First-principles data

clean Mo(110), ordered monolayer of the phosphonic acid C12H27O3P (R-PO(OH)2 → RPO3* + H2, R = dodecyl), 4.09 molecules per nm², 2 per cell by BEEF-vdW on rev-vdW-DF2 geometries (remark: not checked against measurements) -> monolayer formation energy per molecule from the uncoated substrate and the vapor (negative values favorable) -3.56 eV, WF of the uncoated surface 4.80 eV
silicon–hydrogen bond cleavage by the HF2⁻ ion in water for silicon modeled as a Si(SiH3)(OH)2-H cluster, 3 further explicit waters, etchant at 1 mol/L, associative path by r²SCAN-D4/SMD//B3LYP-D4 (remark: this method missed its lab check; the change with temperature is unreliable) -> per-bond log10 TST rate (rate in s⁻¹) for 1 M etchant at T = 80 °C 5.1
gaseous GeH(vinyl), name: hydrido(vinyl)germanium by binary-encounter-Bethe (BEB) theory on Hartree-Fock orbitals with an ωB97M-V threshold (remark: not checked against measurements) -> kiz (Maxwellian, Te = 2 eV) 5.4e-16 m³/s, kiz (Maxwellian, Te = 3 eV) 3.5e-15 m³/s, kiz (Maxwellian, Te = 5 eV) 1.8e-14 m³/s, kiz (Maxwellian, Te = 10 eV) 7.8e-14 m³/s
solid Sc(C5Me5)2(CH2SiMe3) (CH2SiMe3 has SMILES C[Si](C)(C)[CH2-]), molecular crystal, space group P21/c, 4 formula units per primitive cell by rev-vdW-DF2 -> volumetric mass density 1.143 g/cm^3, unique-axis cell parameter 11.152 Å
pair of neutral N and Ti atoms in vacuum, lowest electronic state found, head-on collision, by centre-of-mass energy by scalar-relativistic Hartree-Fock (remark: not checked against measurements) -> distance of closest approach r0 at E = 3000 eV 0.212 Å
gaseous Mo(CO)(PMe3), name: carbonyl(trimethylphosphine)molybdenum by PBE0-D3(BJ)//ωB97X-D3(BJ) (remark: not checked against measurements; a ground state's spin is unsure) -> adiabatic electron affinity 0.55 eV, first VDE of the corresponding monoanion 0.59 eV
the gas-phase reaction SiH3(CH2tBu) → SiH2 + neopentane by transition-state theory on r²SCAN-D4//PBE0-D3(BJ) (remark: not checked against measurements) -> log10 of the HPL rate constant k∞ in s⁻¹ at 200 °C -16.2, log10 of the HPL rate constant k∞ in s⁻¹ at 300 °C -11.0, log10 of the HPL rate constant k∞ in s⁻¹ at 400 °C -7.3
bare (10-10) face of hexagonal wurtzite ZnO, 1.34 nm² cell by r²SCAN+rVV10 -> valence band maximum of the slab's upper half relative to vacuum -5.91 eV, lowest empty level of the top half of the slab, measured from vacuum -4.65 eV
Al(CH3)F2 adsorbed on the Rh (211) facet by r²SCAN+rVV10//rev-vdW-DF2 (remark: the same calculation in rev-vdW-DF2 missed its lab check on binding energies; some starts fell apart, so it may be short-lived; the slab's lower magnetic state isn't used) -> harmonic ΔG_ads at 200 °C, 10 Pa -1.02 eV, harmonic ΔG_ads at 300 °C, 10 Pa -0.77 eV, harmonic ΔG_ads at 400 °C, 10 Pa -0.52 eV
solid Ba(C11H21N2)2 (C11H21N2 has SMILES CC(=CC(C)=NC(C)C)[N-]C(C)C), molecular crystal, space group C2/c, 2 formula units per primitive cell, hypothetical packing copied from the Sr analogue by rev-vdW-DF2 -> mean bond length ⟨d(Ba–N)⟩ 2.661 Å, mean bond length ⟨d(Ba–C)⟩ 3.197 Å, shortest intermolecular H···H distance 2.14 Å, shortest intermolecular C···C distance 3.44 Å, shortest intermolecular d(C···H) 2.92 Å
the reaction H2* → 2 H* on Ir(111) precovered with 16.5 Si per nm², 1.03 nm² cell by harmonic transition-state theory on RPBE//rev-vdW-DF2 (remark: the surface itself rearranges; the layer has a lower arrangement that the search missed; the layer is metastable) -> log10(kf/s⁻¹) at 200 °C 2.0, log10(kf/s⁻¹) at 300 °C 3.4, log10(kf/s⁻¹) at 400 °C 4.3
β-Si3N4(0001) surface terminated with 6.0 NH2 and 6.0 NH per nm², band of the rock of CH3 bonded to Si (the highest in wavenumber of 3 such; 2 modes per cell) at the reacting site after the step N-H* + SiMe2(NMe2)2 → N-SiMe2(NMe2)* + HNMe2, 1.5 nm² cell by r²SCAN+rVV10 (remark: the product may have lower forms) -> contribution of the assigned motion to the band 59 %